Crystal  Case  Theory  Remark  ⁶⁹Ga principal hyperfine coupling constant (smallest in magnitude) [MHz]  ⁶⁹Ga principal hyperfine coupling constant (second largest in magnitude) [MHz]  Largest-magnitude principal value of the ⁶⁹Ga hyperfine tensor [MHz]
wurtzite gallium(III) nitride  As_{N}–Fe_{Ga} pair, charge +2, spin 5/2, about Cs symmetry, nucleus: Ga with 4 N at 1.95 to 1.96 Å, 5.81 Å from the atom with the most spin  DFT-HSE06  a state with opposed spins is lower; not HSE06's ground state; the isotropic part lacks core polarization  -4.37  -4.85  -5.05